Calculated properties

Compound & Symmetry & System & Theory & Average DOS within approximately ±0.4 eV of the Fermi level [states/eV per atom] \\
\hline
D022 NbAl3 & I4/mmm, #139 & - & SCAN & 0.156 \\
Mg4Ru2CuAg & P4/mmm & 3 + 3 superlattice & rev-vdW-DF2 & 0.508 \\